DFT results

Formula & Symmetry & System & Method & Remark & Result \\
\hline
Heusler TbCu2In & - & - & DFT (PBEsol) & - & formation energy -0.35 eV/atom \\
NaLi2AsO4 & Pmn21 & - & HSE06 hybrid DFT & - & calculated least direct gap 6.29 eV; density 3.17 g/cm³; energy above competing phases -5 meV/atom \\
Cu3TaTe3S & No. 160 & gap: own, wavelength: 589, thickness: 500 & r2SCAN with independent particles and HSEsol's gap, at long wavelengths & - & long-wave refractive index by independent particles 2.875; long-wave birefringence by independent particles 0.124 \\
trirutile Cr2WO6 & - & temperature: 300, mass of: W, mass: 127.6 & Boltzmann equation in r2SCAN, with W's mass set to 127.6 & without scattering by spins & mean lattice thermal conductivity at 300 K by the Boltzmann equation in r2SCAN, with one element's mass changed 25.66 W/(m K); lattice thermal conductivity in its best direction at 300 K by the Boltzmann equation in r2SCAN, with one element's mass changed 26.03 W/(m K); lattice thermal conductivity in its worst direction at 300 K by the Boltzmann equation in r2SCAN, with one element's mass changed 25.48 W/(m K); ratio of the best direction's lattice thermal conductivity to the worst's at 300 K by the Boltzmann equation in r2SCAN, with one element's mass changed 1.02; mean lattice thermal conductivity with one isotope of each element at 300 K by the Boltzmann equation in r2SCAN, with one element's mass changed 25.92 W/(m K); lattice thermal conductivity along a at 300 K by the Boltzmann equation in r2SCAN, with one element's mass changed 25.48 W/(m K) \\